Calculated properties

Formula  Symmetry  System  Method  Remark  d<sub>min</sub>(Pt–Te), q = +3 [Å]  d<sub>min</sub>(Pt–Te), q = +1 [Å]  d<sub>min</sub>(Pt–Sb), q = 0 [Å]
rhombohedral Bi<sub>3</sub>SbTe<sub>6</sub>  R-3m  Pt interstitial defect, ordered phase of the alloy  HSE06  this charge state isn't settled  2.74  2.78  2.56